RPBE//rev-vdW-DF2 run on HCO* → CH* + O* on the Al-terminated RuAl(100) surface (remark: not checked against measurements) finished: reaction energy (each species adsorbed separately) = -0.57 eV
optB88-vdW//rev-vdW-DF2 run on decomposition of surface-bound RuI₂ to RuI* and I* on Ru/Si-terminated CsCl-type RuSi (110) (remark: this method puts whole depositions too far uphill) finished: reaction energy (each species adsorbed separately) = 0.49 eV
optB88-vdW//r2SCAN+rVV10 run on amorphous MoO₃ with an OH density of 4.1 nm⁻², as a model of native Mo oxide, reaction MoCl5 → MoCl4* + Cl* at a full inhibitor layer of 3-hexyne (bound by hexyne + H* → C6H11*; 2.7 per nm²), 1.46 nm² supercell (remark: not checked against measurements; a product has no bond to the surface, and might desorb; a surface atom is drawn up, over an unknown barrier; may be too low, as electrons probably enter the slab's coarsely sampled conduction band; one patch of a glass that a learned potential made) finished: reaction energy (from the separated reactants to the adsorbed products) = -1.83 eV
HSE06-D3(BJ)//r2SCAN+rVV10 run on 4H-polytype SiC, (000-1) surface with bilayer steps, remaining dangling bonds terminated by H, reaction CH3* + H* → CH4(g) (recombinative desorption) at an atom of a step's edge and a top atom bonded to it (Si-CH3 and C-H), 2.62 nm² surface cell (remark: not checked against measurements) finished: reaction energy (to the separated products) = 2.67 eV, reaction energy (to the adsorbed products, before desorption) = 2.44 eV, desorption energy of the gaseous product = 0.23 eV
r2SCAN+rVV10 run on vitreous SrTiO₃, reaction Ti-O + H2O → Ti-OH + H-O of one molecule with one Ti-O bond, single site picked for low TS energy, d(Ti–O) = 1.76 Å, attacked Ti coordination 5 O, leaving O coordination 1 Ti + 2 Sr, angles to the bond at that O = 96°, 141° (remark: this method missed its lab check on reaction energies; a learned potential made the glass; other bonds change too; the search is unsure in glasses with a metal; the attacked bond doesn't fully break) finished: reaction energy (from the free gas and the empty glass, negative if favourable) = -1.05 eV
rev-vdW-DF2//r2SCAN+rVV10 run on OH-terminated amorphous SiO₂ (4.1 OH nm⁻²), reaction [C2F3O2]* + Hf(NMe2)4 → NMe2* + [C2F3O2]Hf(NMe2)3 (Hf(NMe2)4 = tetrakis(dimethylamido)hafnium) at a full inhibitor layer of CF3COOH (bound by CF3COOH + OH* → C2O2F3* + H2O; 3.4 per nm²), 1.45 nm² supercell (remark: not checked against measurements; one patch of a glass that a learned potential made; the by-product is still bonded; the slab has a lower form) finished: reaction energy (from the separated reactants to an intermediate that still holds the by-product) = -0.67 eV
optB88-vdW//rev-vdW-DF2 run on Al(CH₃)₂Br(a) → Al(CH₃)Br(a) + CH₃(a), Al₃Sc(111), Al/Sc termination (remark: this method puts whole depositions too far uphill) finished: reaction energy (each species adsorbed separately) = -0.09 eV
optB88-vdW//rev-vdW-DF2 run on the reaction Mo(C2H5)F2* → Mo(C2H5)F* + F* on Mo(110) (remark: this method puts whole depositions too far uphill) finished: reaction energy (each species adsorbed separately) = -0.43 eV
optB88-vdW//r2SCAN+rVV10 run on amorphous Si₃N₄ surface with 4.3 NH₂ nm⁻² and 4.3 NH nm⁻², reaction NH2* + HexSH → C6H13S* + NH3 (HexSH = hexanethiol), 1.16 nm² supercell (remark: not checked against measurements; its edge-sharing tetrahedra may be unusually reactive; one patch of a glass that a learned potential made; the slab has a lower form) finished: reaction energy (from the separated reactants to the separated products) = -0.53 eV
rev-vdW-DF2 run on CHC(CF₃)O* dissociation to CC(CF₃)O* + H* at the (111) surface of iridium (remark: not checked against measurements) finished: reaction energy (each species adsorbed separately) = 0.11 eV
r2SCAN+rVV10 run on clean GaAs(001) with the c(4×4)β reconstruction, reaction AsH3(g) → AsH2* + H* (dissociative adsorption) at the two atoms of one dimer (bare As and bare As), at the center dimer of a dimer block, 1.28 nm² supercell (remark: not checked against measurements; other bonds change too) finished: reaction energy (from the separated reactants to the product) = 0.91 eV
r2SCAN+rVV10 run on Si(111), with one H on each top Si atom, etch step (*Si)Si(OH)3 + OH(g) → *Si• + Si(OH)4(g) (OH• breaking the last Si-Si back bond; once the site has reacted with 2 H2O), 1.15 nm² cell (remark: not checked against measurements; its electronic state is in doubt) finished: reaction energy (from the separated reactants to the adsorbed products, before desorption) = -3.96 eV, desorption energy of the gaseous product = 0.44 eV
r2SCAN+rVV10//rev-vdW-DF2 run on reaction Cu(dmap)* → Cu(CH3N(CH3)CH2C(CH3)O)* + H* on Cu(111), dmap: 1-dimethylamino-2-propoxide (remark: this method puts whole depositions too far uphill) finished: reaction energy (each species adsorbed separately) = 0.46 eV
PBE0-D3(BJ) on r2SCAN+rVV10 geometries run on vitreous HfSiO₄, reaction Hf-O + H2 → Hf-H + H-O of one molecule with one Hf-O bond, single typical site: bond length 2.06 Å, Hf under attack with 6 O neighbors, departing O with 3 Hf neighbors and angles to the bond of 111° and 115° (remark: the same calculation in r2SCAN+rVV10 missed its lab check on reaction energies; a learned potential made the glass; other bonds change too; the search is unsure in glasses with a metal; the attacked bond doesn't fully break) finished: reaction energy (from the free gas and the empty glass, negative if favourable) = 1.14 eV
rev-vdW-DF2 run on reaction RuCp2* + H* → Ru(Cp)* + CpH* on Ru(10-15) (remark: this method puts whole depositions too far uphill) finished: reaction energy (each species adsorbed separately) = -1.29 eV
optB88-vdW//rev-vdW-DF2 run on the reaction H2O* + O* → 2 OH* on N-terminated ε-TaN(10-11) (remark: not checked against measurements) finished: reaction energy (each species adsorbed separately) = -0.71 eV
RPBE//rev-vdW-DF2 run on the reaction SiF3I* → SiF2I* + F* on Si-terminated hexagonal MoSi2(10-11) (remark: not checked against measurements) finished: reaction energy (each species adsorbed separately) = -0.15 eV
rev-vdW-DF2 run on reaction Zr(Cp)* → Zr(cyclo[CCHCHCHCH])* + H* on Si-terminated ZrSi2(021) (axes c < a < b) (remark: this method puts whole depositions too far uphill) finished: reaction energy (each species adsorbed separately) = 0.34 eV
r2SCAN+rVV10//rev-vdW-DF2 run on loss of one CH₃C(CH₂)CH₃ ligand from Ti(CH₃C(CH₂)CH₃)I3* to form TiI₃* and CH₃C(CH₂)CH₃* on aluminum-terminated Al₃Ti(110) (remark: this method puts whole depositions too far uphill; may include the slab's own magnetism) finished: reaction energy (each species adsorbed separately) = -0.17 eV
r2SCAN+rVV10 run on amorphous Si₅₂N₅₆H₁₆ (a model of Si-rich SiN:H at 13 at.% H concentration), reaction Si-N + H2 → Si-H + H-N of one molecule with one Si-N bond, single typical site: bond length 1.75 Å, Si under attack with 4 N neighbors, departing N with 3 Si neighbors and angles to the bond of 125° and 127° (remark: this method missed its lab check on reaction energies; the glass is a bond-switching model) finished: reaction energy (from the free gas and the empty glass, negative if favourable) = 1.12 eV
RPBE//rev-vdW-DF2 run on the reaction W(CH)* → W* + CH* on W(110) (remark: this method puts whole depositions too far uphill) finished: reaction energy (each species adsorbed separately) = -0.43 eV
RPBE//r2SCAN+rVV10 run on otherwise clean silicon (001) surface with 2×1 periodicity and a single gallium atom immediately below the reaction site, reaction H* + H* → H2(g) (recombinative desorption) at neighbouring atoms of two dimers in one row (Si-H and Si-H), 2.36 nm² surface cell (remark: not checked against measurements; a bare dimer is flat rather than buckled in some state) finished: reaction energy (to the adsorbed products, before desorption) = 1.86 eV
r2SCAN+rVV10//rev-vdW-DF2 run on reaction Ni(CH3CH(CH3)NC(CH3)NC(CH3)CH3)(iPr-amd)* → Ni(iPr-amd)* + CH3CH(CH3)NC(CH3)NC(CH3)CH3* on Ni-terminated δ-Ni2Si(100) (axes b < a < c), iPr-amd: N,N'-diisopropylacetamidinate (remark: this method puts whole depositions too far uphill) finished: reaction energy (each species adsorbed separately) = -0.98 eV
optB88-vdW//rev-vdW-DF2 run on elementary step CH₄* → CH₃* + H* on the Si-terminated (011) surface of IrSi (axes b < a < c) (remark: not checked against measurements) finished: reaction energy (each species adsorbed separately) = -0.34 eV